Computed values

formula & space group & functional & remark & result \\
\hline
Cl4Cu3Li & I-42m & rSCAN & - & direction-averaged hole mass m_h (harmonic mean) 1.744 m₀; median optical transition energy 8.588 eV \\
AsCsH2O4 & Fdd2 & PBEsol & doubtful & direction-averaged hole mass m_h (harmonic mean) 5.603 m₀ \\